Calculated properties

According to rev-vdW-DF2, Pb4S2SeTe (space group Pm, No. 6) has a hole mass (harmonic mean over directions) of 0.206 m_e. According to r²SCAN+D4, AuNaC2N2 (space group R-3, No. 148) (remark: doubtful) has a hole mass (harmonic mean over directions) of 0.385 m_e. At the DFT (r2SCAN) level, Bi2NbTaO10 (space group Pm, No. 6) (with the lattice vectors of TaNbV2O10) (remark: doubtful) shows a hole mass (harmonic mean over directions) of 2.878 m_e. According to PW91, Cd3S2Se (space group Cm, No. 8) ((100) plane strained biaxially by -2.25%) has a hole mass (harmonic mean over directions) of 0.280 m_e. At the DFT (PBEsol) level, SiGe5N8 (space group Pm) (remark: doubtful) shows a hole mass (harmonic mean over directions) of 6.885 m_e. At the GLLB-SC level, a two-dimensional (2D) nanosheet of platinum(IV) selenide (uniaxial strain εyy = -2.4%, y in-plane and ⊥ shortest lattice vector) shows a hole mass (harmonic mean over directions) of 1.160 m_e. According to DFT (PBEsol), Hf2N2O (space group I4/mmm) (remark: doubtful) has a hole mass (harmonic mean over directions) of 0.586 m_e. According to PBEsol+D3(BJ), La4O3S3 (space group P2/m) has a hole mass (harmonic mean over directions) of 0.579 m_e. At the DFT (PBEsol) level, Sc3YIn4N8 (space group P3m1, No. 156) (remark: doubtful) shows a hole mass (harmonic mean over directions) of 3.983 m_e. According to DFT (PBE), GeSSe (space group C2) (C2 order) has a hole mass (harmonic mean over directions) of 0.545 m_e. At the DFT (LDA) level, ZnHgCdS3 (space group Imm2, No. 44) shows a hole mass (harmonic mean over directions) of 0.188 m_e. At the GLLB-SC level, Ga2PAs (space group P3m1, No. 156) shows a hole mass (harmonic mean over directions) of 0.205 m_e.